First-principles data

Calculations on AgNiCoO₄ (space group Pnma, orthorhombic) with r2SCAN yield a formation energy per atom of -0.88 eV atom⁻¹. With r2SCAN, we obtain for the (100) face of fluorite-type AuGa₂ a work function Φ of 4.62 eV.